First-principles data

Task: estimate the PBE0-D4//rev-vdW-DF2 result for solid Ti(C4H9Se)2(C5H5)2 (C4H9Se has SMILES CC(C)(C)[Se-]) (C2/c molecular crystal, primitive cell of 2 formula units, disorder represented by an ordered model) (remark: the same calculation in rev-vdW-DF2 missed its lab check on differences between like compounds).
Answer: static-lattice sublimation energy 108.2 kJ/mol, enthalpy change on sublimation at 298 K 106.3 kJ/mol and D4 dispersion contribution to the static sublimation energy 124.9 kJ/mol

Q: What does r2SCAN give for an O atom (bonded to 3 In and 1 Zn at 2.03 to 2.31 Å) in amorphous InGaZnO_x (In/Ga/Zn molar ratio 4/2/3) (sample 1, generated by quenching, no defect introduced) (remark: such values missed their lab check; a learned potential made the glass)?
A: The ¹⁷O NMR quadrupolar coupling parameter C_Q is 2.70 MHz and the η_Q is 0.84.